## Hf2Ti2S4TeSe3, two-dimensional structure
DFT-LDA results
remark: doubtful
work function φ: 5.60 eV